DFT results

r²SCAN+U gives Rb6V11O28 in P1 (remark: the magnetic order is undecided) a largest local moment of 1.40 Bohr magnetons and a volume magnetization μ_0M of 0.08 T.

r²SCAN gives Ni4PdPt in Amm2 a largest local moment of 0.95 Bohr magnetons, a volume magnetization μ_0M of 0.64 T and an abs(P(E_F)) of 77 %.

r²SCAN+U gives MnB2O4 in C2/c a largest local moment of 4.25 Bohr magnetons and a volume magnetization μ_0M of 0.00 T.

r²SCAN gives LaCu4Mn3O12 in Im-3 a largest local moment of 3.22 Bohr magnetons, a volume magnetization μ_0M of 0.00 T and a lowest energy among non-FM spin configurations, referenced to FM of -58 meV per magnetic atom.

r²SCAN+U predicts that LiCrCl3 in Cc has a largest local moment of 3.46 Bohr magnetons, a volume magnetization μ_0M of 0.46 T and a lowest energy among non-FM spin configurations, referenced to FM of 9.2 meV per magnetic atom.

r²SCAN+U gives LiV4O5 in P-1 a largest local moment of 2.00 Bohr magnetons, a volume magnetization μ_0M of 0.00 T, an abs(P(E_F)) of 0.0 % and a lowest energy among non-FM spin configurations, referenced to FM of -246 meV per magnetic atom.

r²SCAN+rVV10 gives EuCuScTe3 in Cmcm a largest local moment of 6.90 Bohr magnetons, a volume magnetization μ_0M of 0.51 T and a lowest energy among non-FM spin configurations, referenced to FM of 1 meV per magnetic atom.

r²SCAN gives GdPd3B in Pm-3m (remark: the magnetic order is undecided) a largest local moment of 7.04 Bohr magnetons, a volume magnetization μ_0M of 0.00 T, an abs(P(E_F)) of 0.0 % and a lowest energy among non-FM spin configurations, referenced to FM of -2 meV per magnetic atom.

r²SCAN+U+rVV10 predicts that ScVO3 in Cc has a largest local moment of 1.48 Bohr magnetons, a volume magnetization μ_0M of 0.00 T and a lowest energy among non-FM spin configurations, referenced to FM of -12 meV per magnetic atom.

PBE gives Cs2KEuF6 in Fm-3m a largest local moment of 5.86 Bohr magnetons, a volume magnetization μ_0M of 0.31 T, an abs(P(E_F)) of 100 % and a lowest energy among non-FM spin configurations, referenced to FM of 15 meV per magnetic atom.

r²SCAN gives Mn2Au2Al in I4/mmm a largest local moment of 3.95 Bohr magnetons, a volume magnetization μ_0M of 0.00 T, an abs(P(E_F)) of 0.0 % and a lowest energy among non-FM spin configurations, referenced to FM of -286 meV per magnetic atom.

PBE predicts that Zr6VPb in Pm-3 has a largest local moment of 1.53 Bohr magnetons, a volume magnetization μ_0M of 0.00 T, an abs(P(E_F)) of 0.0 % and a lowest energy among non-FM spin configurations, referenced to FM of -31 meV per magnetic atom.